Simulation summary

Within r2SCAN + Landauer transport, manganese impurity at the Σ5 (210)[001] symmetric tilt boundary in fcc copper (Cu-site substitution, solute areal density 1.17 nm⁻²) (remark: this method missed its lab check on pure metals' clean boundaries; what a magnetic solute adds depends strongly on the functional; may not be converged) is found to have a specific resistance added to the clean boundary's of 0.031 fΩ m², a specific resistance of 0.172 fΩ m², a mean electron reflection probability of 16.6 % and a Landauer conductance per area of 0.9648 ×10¹⁵ S/m².
interstitial C at the asymmetric 35.4° grain boundary (1 -4 1)/(-11 -4 5) (Σ27) in bcc Mo (site ranked 64 of 67 from the most stable by a learned potential, 0.79 solute atoms per nm²) was studied in LAK + Landauer transport (remark: the same calculation in r2SCAN missed its lab check on pure metals' clean boundaries), where its specific resistance added to the clean boundary's equals 0.045 fΩ m², its specific resistance equals 1.04 fΩ m², its mean electron reflection probability (incident from the (1 -4 1) grain) equals 55.4 %, its mean electron reflection probability (incident from the (-11 -4 5) grain) equals 54.6 % and its Landauer conductance per area equals 0.5285 ×10¹⁵ S/m².